WHI2 (Imm2) by r2SCAN+U+rVV10 → maximum local magnetic moment 1.01 μ_B, μ0M 0.00 T, energy advantage of parallel spin alignment over the best alternative arrangement -413 meV per magnetic atom
MgCu2-type ThRu2 by LDA → net spin moment 0.00 μB/atom
Al(HF2)F2 (P21/c) by r2SCAN → shear modulus μ 32 GPa, elastic modulus 71 GPa
Y3O4Cl (Cmcm) by r2SCAN → average volume per atom 17.0 Å³ per atom
BaSb (barium antimonide) (P63/mmc) by r2SCAN+rVV10 → D_calc 5.11 g/cm^3, E_coh per atom 3.69 eV per atom, DOS at the Fermi level 0.249 per eV per atom
scheelite-type HfGeO4 by r2SCAN (remark: without LO-TO splitting) → highest-frequency Γ mode without LO–TO splitting 800 1/cm
YZrS2 (yttrium zirconium sulfide) (P4/mmm) by r2SCAN → formation energy from the elements -1.87 eV per atom
CsMnCl3 (cesium manganese chloride) (P63/mmc) by r2SCAN+rVV10 → formation energy from the elements -2.03 eV per atom; vs experiment: CsMnCl3 (CsMnCl3-I, rhombohedral, R-3m): formation enthalpy = -228.8 kcal/mol (298 K, solution calorimetry)
NiB2S2 (P-3m1) by PBE → incompressibility 136 GPa
BaMn2As2 (barium manganese arsenide) (I4/mmm) by PBE → D_calc 5.89 g/cm^3, formation energy ΔEcp relative to the most competing phases -112 meV atom⁻¹, E_coh per atom 3.79 eV per atom
Mn2NiCuAs2 (manganese nickel copper arsenide) (Pmn21) by r2SCAN → incompressibility 104 GPa
Eu-Rh-Ir compound Eu2Rh3Ir (P63/mmc) by r2SCAN → computed electronic band gap 0.00 eV